crystal  case  functional  remark  result
2×1 reconstructed (100) face of silicon with one OH and one hydrogen per dimer in a same-side arrangement along the row, after 0.8 OH groups per square nanometer are swapped for chlorine  recoil ejection of Cl from the surface, Cl atom 0.14 Å below the topmost atom, with 1 Cl-Si bond to the surface, recoil along the outward surface normal, 1.18 nm² cell, 0 K  PBEsol on r2SCAN geometries  the same calculation in r2SCAN missed its lab check on differences between elements' cohesive energies  frozen-atom removal energy (to take neutral Cl far away with every atom frozen) 4.42 eV
α-cristobalite SiO2(101) with 4.9 single silanols per nm²  recoil ejection of O from the surface, kick along the outward normal to the O atom, which has 2 O-Si bonds to the surface and lies 1.50 Å below the highest atom, 1.63 nm² cell at 0 K  RPBE on r2SCAN geometries  not checked against measurements  frozen-atom removal energy (to take neutral O far away with every atom frozen) 8.81 eV
(2×1)-reconstructed Si₀.₅Ge₀.₅(100) surface with every dimer atom capped by a single Cl  recoil ejection of Cl from the surface, Cl atom 0.11 Å below the topmost atom, with 1 Cl-Si bond to the surface, recoil along the outward surface normal, 1.22 nm² cell, 0 K  RPBE on r2SCAN geometries  not checked against measurements  frozen-atom removal energy (to take neutral Cl far away with every atom frozen) 3.79 eV
β-Si3N4(0001) with 6.0 F and 6.0 NH per nm²  recoil ejection of SiF from the surface, COM kick to SiF along the outward normal, 3 Si-N bonds to slab, group's Si at depth 1.28 Å from topmost atom, A_cell = 1.50 nm², T = 0 K  RPBE on r2SCAN geometries  not checked against measurements  frozen-atom removal energy (to take neutral SiF far away with every atom frozen) 11.87 eV
clean Cu(100) surface  recoil ejection of Cu from the surface, kick along the outward normal to the Cu atom, which has 8 Cu-Cu bonds to the surface and is outermost, 1.01 nm² cell at 0 K  PBEsol on r2SCAN geometries  the same calculation in r2SCAN missed its lab check on differences between elements' cohesive energies  frozen-atom removal energy (to take neutral Cu far away with every atom frozen) 4.76 eV
surface obtained by adding 2.8 Cl atoms per nm² to the bare (100) face of TiN  recoil ejection of Cl from the surface, outermost Cl coordinated to 1 Ti of the surface, kicked straight out along the normal, lateral cell area 0.71 nm², 0 K  r²SCAN  not checked against measurements  frozen-atom removal energy (to take neutral Cl far away with every atom frozen) 4.34 eV